Simulation summary

1. a-SiO2 slab with a surface OH concentration of 4.1 per nm², reaction O-H* + Si3H8 → O-SiH2(SiH3)* + SiH4 (first ligand exchange), 1.45 nm² cell: transition-state theory on rev-vdW-DF2//r2SCAN+rVV10 (remark: r2SCAN+rVV10 missed its lab check on barriers; one patch of a glass that a learned potential made) log10(k/s⁻¹) from the adsorbed state at 300 °C -3.1, log10(k/s⁻¹) from the adsorbed state at 400 °C -0.9
2. NH2/NH-terminated β-Si3N4(0001) (6.0 NH2/nm², 6.0 NH/nm²), etch step (*N)2(*NH)SiCl + HF(g) → (*N)2(*NH)SiF + HCl(g) (HF replacing Cl), 1.50 nm² cell: transition-state theory on rev-vdW-DF2//r2SCAN+rVV10 (remark: r2SCAN+rVV10 missed its lab check on barriers) log10(k/s⁻¹) for barrier crossing from the adsorbed state at 25 °C -14.3, log10(k/s⁻¹) for barrier crossing from the adsorbed state at 250 °C -2.3, log10(k/s⁻¹) for barrier crossing from the adsorbed state at 600 °C 4.0
3. (0001) surface of α-Al2O3, hydroxylated with 15.3 bridging OH per nm², reaction O-H* + Nb(OEt)5 → O-Nb(OEt)4* + EtOH (first ligand exchange), 1.37 nm² cell: transition-state theory on HSE06-D3(BJ)//r2SCAN+rVV10 (remark: r2SCAN+rVV10 missed its lab check on barriers; the products lie above the transition state) log10(k/s⁻¹) from the adsorbed state at 100 °C 6.8, log10(k/s⁻¹) from the adsorbed state at 200 °C 8.0, log10(k/s⁻¹) from the adsorbed state at 300 °C 8.9, log10(k/s⁻¹) from the adsorbed state at 400 °C 9.4
4. Ge(100)-(2×1) surface with one OH and one H per dimer (all OH on the same side of the dimer row), etch step (*Ge)2(*GeH)Ge(OH) + HBr(g) → (*Ge)2(*GeH)GeBr + H2O(g) (HBr replacing OH), at the Ge that starts bonded to O at 1.80, Ge at 2.44, Ge at 2.45 and Ge at 2.52 Å, whose 1.80 Å bond breaks, 1.28 nm² cell: transition-state theory on rev-vdW-DF2//r2SCAN+rVV10 (remark: r2SCAN+rVV10 missed its lab check on barriers; a higher saddle may lie on the way; a proton is already shared or passed in the adsorbed state; the saddle covers only a later part of the step) log10(k/s⁻¹) for barrier crossing from the adsorbed state at 25 °C 9.9, log10(k/s⁻¹) for barrier crossing from the adsorbed state at 250 °C 11.2, log10(k/s⁻¹) for barrier crossing from the adsorbed state at 600 °C 11.9
5. otherwise clean Si(001)-2×1, reaction AsH* → As* + H* (decomposition of an adsorbed fragment; the group's H moves to a surface Si atom that is two bonds from its site) bridging the two atoms of one dimer (Si and Si), 2.36 nm² cell: transition-state theory on r2SCAN+rVV10 (remark: this method missed its lab check on barriers; a spin crossing wasn't calculated; the path was followed in a higher electronic state) log10[k(400 °C)/s⁻¹] 8.3, log10[k(600 °C)/s⁻¹] 9.3, log10[k(800 °C)/s⁻¹] 10.0, log10[k(1000 °C)/s⁻¹] 10.4
6. hydroxylated anatase TiO2(001) with 4.7 terminal OH/nm², reaction O-H* + AlCl3 → O-AlCl2* + HCl (first ligand exchange), 1.28 nm² cell: transition-state theory on RPBE//r2SCAN+rVV10 (remark: r2SCAN+rVV10 missed its lab check on barriers; this method's largest rise lies between other states) log10(k/s⁻¹) from the adsorbed state at 100 °C -0.7, log10(k/s⁻¹) from the adsorbed state at 200 °C 2.0, log10(k/s⁻¹) from the adsorbed state at 300 °C 3.9, log10(k/s⁻¹) from the adsorbed state at 400 °C 5.1
7. H-terminated Si0.5Ge0.5(100)-(2×1) with one H per dimer atom, etch step (*Ge)2(*SiH)Ge(OH) + H2O(g) + H2O(g) → (*Ge)(*SiH)Ge(OH)2 + *GeH + H2O(g) (H2O breaking the Ge-Ge back bond, with a second H2O as the proton's relay), 1.22 nm² cell: transition-state theory on r2SCAN+rVV10 (remark: this method missed its lab check on barriers; one random arrangement of the alloy) log10(k/s⁻¹) for barrier crossing from the adsorbed state at 25 °C -17.3, log10(k/s⁻¹) for barrier crossing from the adsorbed state at 250 °C -5.2, log10(k/s⁻¹) for barrier crossing from the adsorbed state at 600 °C 1.3
8. otherwise H-capped (000-1) surface of the 4H polytype of SiC, reaction F* + H* → HF(g) (recombinative desorption) at two neighbouring top atoms (C-F and C-H), 0.98 nm² cell: transition-state theory on HSE06-D3(BJ)//r2SCAN+rVV10 with a ωB97M-V cluster correction (remark: r2SCAN+rVV10 missed its lab check on barriers; a spin crossing wasn't calculated; its electronic state is in doubt) lg(k/s⁻¹) for passage through the transition state at 1100 °C 2.4, lg(k/s⁻¹) for passage through the transition state at 1350 °C 4.4, lg(k/s⁻¹) for passage through the transition state at 1600 °C 5.8
9. La2O3 (0001) (hexagonal, hydroxylated, 10.0 OH/nm²), reaction O-H* + WF6 → O-WF5* + HF (first ligand exchange), 1.20 nm² cell: transition-state theory on HSE06-D3(BJ)//r2SCAN+rVV10 (remark: r2SCAN+rVV10 missed its lab check on barriers; a higher saddle may lie on the way; a more strongly bound state lies off this path; other bonds change too) log10(k/s⁻¹) from the adsorbed state at 100 °C -2.6, log10(k/s⁻¹) from the adsorbed state at 200 °C 0.3, log10(k/s⁻¹) from the adsorbed state at 300 °C 2.1, log10(k/s⁻¹) from the adsorbed state at 400 °C 3.4
10. AlN(10-10), with one NH2 on each top Al and one H on each top N, reaction N-H* + Si2Cl6 → N-Si(SiCl3)Cl2* + HCl (first ligand exchange; SiCl3 = trichlorosilyl), 0.93 nm² cell: transition-state theory on r2SCAN+rVV10 (remark: this method missed its lab check on barriers; the products lie above the transition state; the saddle may be that of another motion) log10(k/s⁻¹) from the adsorbed state at 100 °C 8.1, log10(k/s⁻¹) from the adsorbed state at 200 °C 9.1, log10(k/s⁻¹) from the adsorbed state at 300 °C 9.8, log10(k/s⁻¹) from the adsorbed state at 400 °C 10.2
11. adsorbate-free Cu(100), reaction NH3 → NH2* + H* (dissociative adsorption), 1.01 nm² cell: transition-state theory on r2SCAN+rVV10 (remark: this method missed its lab check on barriers) log10(k/s⁻¹) from the adsorbed state at 400 °C 3.0
12. amorphous Si2N2O with 1.7 NH2, 3.4 OH and 3.4 NH per nm², etch step (*NH)2(*O)SiF + HCl(g) → (*NH)2SiClF + *OH (HCl breaking the Si-O back bond), at the Si that starts bonded to F at 1.59, O at 1.64, N at 1.69 and N at 1.71 Å, whose 1.64 Å bond breaks, 1.18 nm² cell: transition-state theory on rev-vdW-DF2//r2SCAN+rVV10 (remark: r2SCAN+rVV10 missed its lab check on barriers; a higher saddle may lie on the way; a proton is already shared or passed in the adsorbed state; its edge-sharing tetrahedra may be unusually reactive; one patch of a glass that a learned potential made; one site of one small amorphous model; the surface is metastable, as it has a lower form) log10(k/s⁻¹) for barrier crossing from the adsorbed state at 25 °C -17.5, log10(k/s⁻¹) for barrier crossing from the adsorbed state at 250 °C -4.4, log10(k/s⁻¹) for barrier crossing from the adsorbed state at 600 °C 2.7
13. fluorinated (111) facet of bixbyite In2O3 carrying 3.4 F per square nanometre, ligand transfer F* + AlH(CH3)2 → H* + AlF(CH3)2, which hands H to a top In atom (originally bonded to 3 O and 3 F), 1.78 nm² cell: transition-state theory on ωB97M-V//r2SCAN+rVV10 (remark: r2SCAN+rVV10 missed its lab check on barriers; a higher saddle may lie on the way; a lower path may exist; the barrier may be largely the molecule's release from another site; the products lie above the transition state; the reagent may bind far more strongly at the surface's O) log10(k/s⁻¹) from the adsorbed state at 150 °C -0.5, log10(k/s⁻¹) from the adsorbed state at 250 °C 2.2, log10(k/s⁻¹) from the adsorbed state at 350 °C 4.0
14. bare Al(111), reaction Br* + H* → HBr (ligand's removal by adsorbed hydrogen; following HBr → Br* + H*), 1.10 nm² cell: transition-state theory on rev-vdW-DF2//r2SCAN+rVV10 (remark: not checked against measurements; the products lie above the transition state) log10 kIS→TS (k in s⁻¹, IS = start of the path) at 100 °C -0.2, log10 kIS→TS (k in s⁻¹, IS = start of the path) at 200 °C 2.7, log10 kIS→TS (k in s⁻¹, IS = start of the path) at 300 °C 4.6, log10 kIS→TS (k in s⁻¹, IS = start of the path) at 400 °C 6.0
15. adsorbate-free InAs(110), reaction Ga(C2H5)3(g) → Ga(C2H5)2* + C2H5* (dissociative adsorption; Ga(C2H5)2 goes to the As atom and C2H5 to the In atom) at two bonded surface atoms (bare In and bare As), 1.57 nm² cell: transition-state theory on ωB97M-V//r2SCAN+rVV10 (remark: r2SCAN+rVV10 missed its lab check on barriers; a higher saddle may lie on the way; a lower path may exist) log10(k/s⁻¹) from the adsorbed state at 400 °C 8.2, log10(k/s⁻¹) from the adsorbed state at 550 °C 8.9, log10(k/s⁻¹) from the adsorbed state at 700 °C 9.4
16. hydroxylated monoclinic HfO2(-111) surface with terminal and bridging OH densities of 2.3 and 2.3 nm⁻², respectively, reaction O-H* + V(NMe2)4 → O-V(NMe2)3* + HNMe2 (first ligand exchange), 1.31 nm² cell: transition-state theory on ωB97M-V//r2SCAN+rVV10 (remark: r2SCAN+rVV10 missed its lab check on barriers; a lower path may exist) log10(k/s⁻¹) from the adsorbed state at 100 °C 8.6, log10(k/s⁻¹) from the adsorbed state at 200 °C 9.4, log10(k/s⁻¹) from the adsorbed state at 300 °C 10.0, log10(k/s⁻¹) from the adsorbed state at 400 °C 10.4